Calculated properties

formula & case & functional & remark & result \\
\hline
amorphous InZnO_x (In/Zn = 1/3) & O atom (bonded to 1 In and 3 Zn; to 1 In and 2 Zn without the defect; 2.41 Å from the defect) at interstitial H (charge -1; as H on metal; nearest metals Zn at 1.7 Å, In at 1.9 Å, Zn at 2.2 Å, In at 2.5 Å and Zn at 2.9 Å) & LAK on r²SCAN geometries & such values missed their lab check; a learned potential made the glass; usually not the lowest form at this charge & ¹⁷O quadrupolar coupling constant C_Q 1.81 MHz \\
amorphous In-Ga-Zn oxide (In:Ga:Zn = 1:4:1) & O atom (bonded to 1 In and 2 Ga; to 1 In and 3 Ga without the defect; 2.86 Å from the defect) at an O vacancy holding one H (charge +1; as H on metal; the missing O was bonded to 1 In, 1 Ga and 1 Zn; nearest metals Ga at 1.9 Å, In at 2.2 Å, Zn at 2.2 Å, Ga at 3.4 Å and Ga at 3.6 Å) & r2SCAN & such values missed their lab check; a learned potential made the glass & ¹⁷O quadrupolar coupling constant C_Q 3.33 MHz; EFG tensor asymmetry 0.17 \\
amorphous InZnO_x (In/Zn = 1/2) & O atom (bonded to 4 Zn at 1.92 to 2.20 Å), melt-quench model no. 3, without defects & LAK on r²SCAN geometries & such values missed their lab check; a learned potential made the glass & ¹⁷O quadrupolar coupling constant C_Q 2.14 MHz \\
amorphous GaZnO_x (Ga/Zn = 2/1) & O atom (bonded to 3 Ga at 1.78 to 1.96 Å), melt-quench model no. 8, without defects & LAK on r²SCAN geometries & such values missed their lab check; a learned potential made the glass & ¹⁷O quadrupolar coupling constant C_Q 4.51 MHz \\
amorphous In-Ga oxide (In:Ga = 1:5) & O atom (bonded to 3 Ga at 1.85 to 1.92 Å), defect-free, quenched sample 8 & LAK on r²SCAN geometries & such values missed their lab check; a learned potential made the glass & ¹⁷O quadrupolar coupling constant C_Q 4.36 MHz \\
In-Ga-Zn oxide (amorphous, 2:3:1 metal atomic ratio) & O atom (bonded to 1 In, 1 Ga and 2 Zn at 1.89 to 2.15 Å), melt-quench model no. 8, without defects & LAK on r²SCAN geometries & such values missed their lab check; a learned potential made the glass & ¹⁷O quadrupolar coupling constant C_Q -2.39 MHz \\
amorphous In-Ga-Zn oxide (In:Ga:Zn = 1:1:2) & O atom (bonded to 2 In, 1 Ga and 1 Zn at 1.88 to 2.22 Å), defect-free, quenched sample 7 & LAK on r²SCAN geometries & such values missed their lab check; a learned potential made the glass & ¹⁷O quadrupolar coupling constant C_Q -1.91 MHz \\
amorphous GaZnO_x (Ga/Zn = 1/1) & O atom (bonded to 2 Ga and 2 Zn; 3.92 Å from the defect) at interstitial H (charge -1; as a hydroxyl; nearest metals Zn at 2.4 Å, Zn at 2.4 Å, Zn at 2.6 Å, Zn at 2.7 Å and Zn at 3.2 Å) & LAK on r²SCAN geometries & such values missed their lab check; a learned potential made the glass; metals trap two of the electrons; includes a lasting rearrangement of the glass & ¹⁷O quadrupolar coupling constant C_Q -2.40 MHz \\
amorphous InZnO_x (In/Zn = 1/5) & O atom (bonded to 4 Zn at 1.97 to 2.05 Å), melt-quench model no. 5, without defects & LAK on r²SCAN geometries & such values missed their lab check; a learned potential made the glass & ¹⁷O quadrupolar coupling constant C_Q 4.03 MHz \\
amorphous GaZnO_x (Ga/Zn = 5/1) & O atom (bonded to 2 Ga and 1 Zn at 1.85 to 1.99 Å), melt-quench model no. 3, without defects & r²SCAN with semicore states & such values missed their lab check; a learned potential made the glass & ¹⁷O quadrupolar coupling constant C_Q 5.04 MHz \\
amorphous InGaO_x (In/Ga = 1/2) & O atom (bonded to 1 In and 2 Ga at 1.87 to 2.17 Å), melt-quench model no. 8, without defects & LAK on r²SCAN geometries & such values missed their lab check; a learned potential made the glass & ¹⁷O quadrupolar coupling constant C_Q 3.44 MHz \\
amorphous InGaO_x (In/Ga = 1/1) & O atom (bonded to 1 In and 2 Ga at 1.84 to 2.14 Å), melt-quench model no. 8, without defects & LAK on r²SCAN geometries & such values missed their lab check; a learned potential made the glass & ¹⁷O quadrupolar coupling constant C_Q 4.94 MHz \\
amorphous In-Ga-Zn oxide (In:Ga:Zn = 3:2:1) & O atom (bonded to 3 In and 1 Zn at 2.03 to 2.22 Å), defect-free, quenched sample 5 & LAK on r²SCAN geometries & such values missed their lab check; a learned potential made the glass & ¹⁷O quadrupolar coupling constant C_Q -2.37 MHz \\
amorphous InGaO_x (In/Ga = 2/1) & O atom (bonded to 3 In and 1 Ga; 3.13 Å from the defect) at interstitial H (charge +1; as a hydroxyl; nearest metals In at 2.5 Å, In at 2.5 Å, In at 2.6 Å, In at 2.9 Å and Ga at 3.0 Å) & r2SCAN & such values missed their lab check; a learned potential made the glass & ¹⁷O quadrupolar coupling constant C_Q 2.12 MHz; EFG tensor asymmetry 0.74 \\
amorphous In-Ga-Zn oxide (In:Ga:Zn = 5:1:6) & O atom (bonded to 1 Ga and 3 Zn at 1.89 to 2.12 Å), defect-free, quenched sample 6 & LAK on r²SCAN geometries & such values missed their lab check; a learned potential made the glass & ¹⁷O quadrupolar coupling constant C_Q -2.08 MHz \\
amorphous InZnO_x (In/Zn = 2/1) & O atom (bonded to 2 In and 2 Zn; 2.84 Å from the defect) at an O vacancy (charge +2; the missing O was bonded to 4 In and 1 Zn; nearest metals In at 2.3 Å, In at 2.3 Å, Zn at 2.4 Å, In at 2.4 Å and In at 2.5 Å) & LAK on r²SCAN geometries & such values missed their lab check; a learned potential made the glass & ¹⁷O quadrupolar coupling constant C_Q 1.76 MHz \\